DFT results

Mo(PF2)(PF3)3* dissociation into Mo(PF3)3* and PF2* on Mo(110) by harmonic transition-state theory on rev-vdW-DF2 (remark: this method missed its lab check on barriers) => log10 of the forward rate constant in s⁻¹ at 200 °C 5.8, log10 of the forward rate constant in s⁻¹ at 300 °C 7.0, log10 of the forward rate constant in s⁻¹ at 400 °C 7.9, log10 of the reverse rate coefficient in s⁻¹ per surface site at 300 °C, for unit coverages of the reacting species 2.8
CH2CHC(O)CHCCHC(ads) → CHCHC(O)CHCCHC(ads) + H(ads) on the Ru(0001) surface by harmonic transition-state theory on optB88-vdW//rev-vdW-DF2 (remark: the same calculation in rev-vdW-DF2 missed its lab check on barriers) => log10 of the forward rate constant in s⁻¹ at 200 °C 9.5, log10 of the forward rate constant in s⁻¹ at 300 °C 10.1, log10 of the forward rate constant in s⁻¹ at 400 °C 10.6, log10 of the reverse rate coefficient in s⁻¹ per surface site at 300 °C, for unit coverages of the reacting species 7.7
the reaction cyclo[CH2CH2CH2CH2CH2CH2]* → cyclo[CH2CH2CH2CH2CH2CH]* + H* on Ir(111) by harmonic transition-state theory on RPBE//rev-vdW-DF2 (remark: the reactant is unbound in this method, so this means little) => log10 of the forward rate constant in s⁻¹ at 200 °C 5.1, log10 of the forward rate constant in s⁻¹ at 300 °C 6.5, log10 of the forward rate constant in s⁻¹ at 400 °C 7.5
dissociation of adsorbed SiFI2 into SiI2* and F* on Si-terminated t-MoSi2(112) (tetragonal) by harmonic transition-state theory on RPBE//rev-vdW-DF2 (remark: only an estimate, as no saddle converged) => log10 of the forward rate constant in s⁻¹ at 200 °C 7.0, log10 of the forward rate constant in s⁻¹ at 300 °C 8.0, log10 of the forward rate constant in s⁻¹ at 400 °C 8.7